Computed values

| formula | space group | system | theory | remark | result |
|---|---|---|---|---|---|
| tetragonal lithium copper indium selenide LiCuIn2Se4 | I-42m | Sn_In defect, 1 in 8 | DFT (PBEsol) | - | substitutional energy 0.91 eV |
| TiW4 | I4/m | (100) surface, 10.6 Å film | mBEEF | doubtful: it includes the strain energy of another functional's geometry | surface energy γ 3.47 J m⁻² |
| orthorhombic ordered Cd0.75Hg0.25S | Pmn2_1 | (010) surface plane, 14.3 Å film | DFT (PBEsol) | - | theoretical minimum direct energy gap 1.038 eV |
| monoclinic intermetallic IrRh5Al8 | P2/m | - | BEEF-vdW | - | formation energy per atom -0.88 eV atom⁻¹ |